Computed values

We ran EV93 on a neutral Y vacancy in LiYS2 in I41/amd (32-atom cell) (remark: doubtful: the moment doesn't fit the electron count, so bands are partly filled on this k-mesh) and found that its net spin magnetisation per cell is 2.642 Bohr magnetons and its largest single-site spin moment (m_max) is 0.364 Bohr magnetons.
We ran PBEsol on BaIrNiZn(11-20) in R3m (8.5 Å film) and found that its density of states within about 0.2 eV of the Fermi energy is 0.807 states/eV per atom.
We ran PBEsol on the (100) surface of Ca2LaIr in Pnma (7.5 Å film) and found that its surface energy per unit area is 0.72 J m-2.
When ZrSn₃Te₄S₄ in P2/m is calculated with rev-vdW-DF2, the V/N is 27.9 Å^3/atom.
When CaSb(11-20) in P6₃/mmc (14.2 Å film) is calculated with MACE-MPA-0 (machine-learned potential), the surface energy per unit area is 0.69 J m-2.
When Cu5Al4 in I4/mmm is calculated with EAM (force field), the K0 is 168 GPa.
When Ag_{Cu} in Ca₄Cu in P-1 (1 in 6) is calculated with r2SCAN+SOC, the density of states within about 0.4 eV of the Fermi energy is 0.899 states/eV per atom.
When CaMg₃Zn(010) in P2₁/m (8.5 Å film) is calculated with r2SCAN+D3(BJ) (remark: doubtful), the density of states within about 0.2 eV of the Fermi energy is 0.454 states/eV per atom.
We ran HSEsol on ScZnSn in Pnma and found that its calculated VBM–CBM gap is 0.00 eV.
When Co₂Ni₃Al₂(100) in C2/m (7.5 Å film) is calculated with HISS (remark: doubtful: the cells may be in different spin or electronic states, so their differences needn't come from the stated change), the largest single-site spin moment (m_max) is 2.214 Bohr magnetons.
We ran PET-OMAD-S (machine-learned potential) on NbAuSe2 in P63/mmc (remark: without LO-TO splitting) and found that its highest-frequency Γ mode without LO–TO splitting is 347 cm⁻¹.
When HfPtAl in P-62m is calculated with rMS-RPBEl, the density of states within about 0.4 eV of the Fermi energy is 0.351 states/eV per atom.
We ran MACE-MPA-0 (machine-learned potential) on neutral V_{Ag} (site 3 of 3) in Pt₂Ag₃ in P2/m (30-atom cell, Pt-rich) and found that its defect formation enthalpy ΔHf is 0.92 eV.
When Fe₃Co₂Ni(11-20) in P3m1 (3.7 Å film) is calculated with PBEsol (remark: not the ground state), the surface energy per unit area is 2.76 J m-2.
When ScSb₃Se₄TeS in Pm is calculated with HSE06+D3, the mean bond length at the Te site for 3-fold coordination is 2.969 Å and the mean bond length at the S site for 3-fold coordination is 2.638 Å.
Experimentally, undoped KTaO3 (perovskite, Pm-3m) has a band gap of 3.5 eV. When neutral V_{K} in KTaO₃ in Cmmm (30-atom cell) is calculated with BEEF-vdW, the calculated widest gap in the density of states around EF is 2.468 eV and the calculated HOMO-LUMO energy gap ΔEHL is 0.000 eV.
When neutral Mo_{Ga} in MoNi₉Ga₂ in P4/mmm (48-atom cell) is calculated with r²SCAN, the density of states within about 0.4 eV of the Fermi energy is 0.711 states/eV per atom.
When the (110) surface of Pd2Au2Al in I4/mmm (8.2 Å film) is calculated with r2SCAN+SOC, the electron work function is 4.90 eV.
We ran r2SCAN+D3(BJ) on a neutral Al-on-P antisite (site 2 of 2) in Al3NP2 in P63mc (48-atom cell, from the pure elements) (remark: doubtful) and found that its defect formation enthalpy ΔHf is 4.08 eV.
We ran HSE06 on Zn₃S₂Te(11-20) in P3m1 (7.9 Å film) and found that its valence band maximum below the vacuum level is 6.04 eV.
When Al_{Ga} (site 3 of 3) in a sheet of InGa₃Se₄ (1 in 12) is calculated with HISS, the calculated widest gap in the density of states around EF is 2.978 eV and the calculated HOMO-LUMO energy gap ΔEHL is 2.978 eV.
When the (100) surface of Au5Ag2Cu in I4/mmm (10.0 Å film) is calculated with HSE06 (remark: doubtful: it includes the strain energy of another functional's geometry), the surface energy per unit area is 0.98 J m-2.
We ran PBEsol on VRu₃Ge₂ in P4/mmm (remark: without LO-TO splitting) and found that its highest-frequency Γ mode without LO–TO splitting is 310 cm⁻¹.
We ran r2SCAN+D3(BJ) on Bi_{Te} (site 1 of 2) in Zn₃SSeTe in Pm (1 in 4) (remark: doubtful) and found that its ΔE_sub is 2.11 eV.